First-principles data

According to MS-PBEl, a (110)-oriented BaAsF surface in Cmcm (8.5 Å film) (remark: doubtful: it includes the strain energy of another functional's geometry) has a surface energy σ of 0.5 J/m2. According to r2SCAN+SOC, a (110)-oriented Zr$_3$AlN surface in Cmcm (6.4 Å film) (remark: doubtful: it includes the strain energy of another functional's geometry) has a surface energy σ of 2.1 J/m2. At the DFT-r2SCAN level, the neutral point defect Pb$_{Sn}$ (site 1 of 2) in PbSn$_3$Se$_4$ in Cmmm (32-atom cell) shows an average outward movement of the atoms coordinating the defect site of 0.042 Å and a largest host-atom relaxation distance of 0.046 Å. According to DFT-r2SCAN, Bi$_3$Sb$_5$O$_{14}$ in P1 has an electron band mass of 1.21 mₑ. According to DFT-r2SCAN, Si substituting for Sn in δ-AuSn in P63/mmc (6.25% Si) has an a of 4.329 Å, a unit-cell edge length c of 5.589 Å, an average nearest-neighbor distance at the 6-coordinate dopant site of 2.681 Å and a relative variation of the volume per atom of -1.399 %. At the DFT-HSE06 level, the point defect Cu$_{Ni}$ in Ni$_3$N in P6$_3$22 (1 in 18) (remark: doubtful: it includes the strain energy of another functional's geometry) shows an energy of substitution of 0.3 eV. According to DFT-PBEsol, the neutral point defect Y$_{Sc}$ in YSc$_2$N in R$\bar{3}$m (36-atom cell) has a density of states within about 0.4 eV of the Fermi energy of 0.974 states/eV per atom. At the r2SCAN+SOC level, Zr$_2$Ti$_5$N$_7$ in R$\bar{3}$m shows a density of states within about 0.4 eV of the Fermi energy of 0.394 states/eV per atom. According to DFT-PBEsol, Ge substituting for Co in fluorite-type CoSi2 in Fm-3m (1 in 8) has a density of states within about 0.4 eV of the Fermi energy of 0.234 states/eV per atom. At the DFT-PBEsol level, NaScP$_2$O$_7$ in C2 (remark: doubtful) shows an electron band mass of 2.85 mₑ. According to DFT-HSE06, the point defect Mn$_{Cr}$ in CrTaC$_2$ in R$\bar{3}$m (25% Mn) has a density of states within about 0.4 eV of the Fermi energy of 0.162 states/eV per atom, a spin polarisation in the vicinity of the Fermi level of -16.72 %, a net μ$_{spin}$ per cell of 10.3 Bohr magnetons and a maximum site-projected spin moment of 3.044 Bohr magnetons. According to HISS+SOC, Rb$_2$TeO$_2$F$_4$ in I4/m has a calculated bandgap energy of 6.4 eV.